DFT results

We ran DFT-r2SCAN on MnNiAs2 in P-3m1 and found that its RMS Fermi velocity vF,rms is 5.09 10⁵ m/s.
We ran DFT-r2SCAN on yttrium chloride in #176 and found that its ΔHf is -2.61 eV atom⁻¹. When YCl3 (C2/m) is measured, the formation enthalpy is -935.9 kJ/mol (298 K).
When K2AgCoF6 in #148 is calculated with r2SCAN+rVV10, the ΔHf is -2.42 eV atom⁻¹.
We ran an optimally tuned hybrid (PBE-based) on orthorhombic CaGe2O5 and found that its tuned short-range exact-exchange mixing parameter is 27.5 % and its spread Ω of the Wannier function used in the optimal tuning is 0.92 Å².